Simulation summary

Crystal, Symmetry, Method, Result
HfTi4Al, Cmmm, DFT-r2SCAN, volume-normalized absorption cross section of a small nanosphere in water (400–700 nm) 13 μm²/μm³; volume-normalized absorption cross section of a small nanosphere in water (700–1350 nm) 4.1 μm²/μm³
SrFe2Si2, Fddd, DFT-r2SCAN, largest sphere-integrated spin magnetic moment 1.91 μB; ΔE (lowest non-altermagnetic order minus lowest altermagnetic order) -3.6 meV per magnetic atom